Simulation summary

According to r2SCAN+rVV10, Mn<sub>2</sub>S<sub>4</sub>V [C2/m] has an energy of formation of -1.08 eV/atom.
At the r2SCAN+rVV10 level, ZnMnCrTe3 [P3m1] shows an energy of formation of -0.46 eV/atom.
At the r2SCAN+rVV10 level, Bi<sub>2</sub>LuV [R-3m] shows an energy of formation of -0.32 eV/atom.
At the r2SCAN+rVV10 level, CuHfTaTe<sub>5</sub> [Cmc2<sub>1</sub>] shows an energy of formation of -0.54 eV/atom.
According to r²SCAN, FeSn<sub>2</sub>Zr [Cmmm] has an energy of formation of -0.18 eV/atom.
At the r²SCAN level, Sn<sub>4</sub>V [Cmmm] shows an energy of formation of -0.03 eV/atom.
At the r²SCAN level, alpha-Ti (no spin) shows an energy of formation of 0.02 eV/atom.
According to r2SCAN+rVV10, FeN<sub>6</sub>P<sub>3</sub> [Pna2<sub>1</sub>] has an energy of formation of -0.43 eV/atom.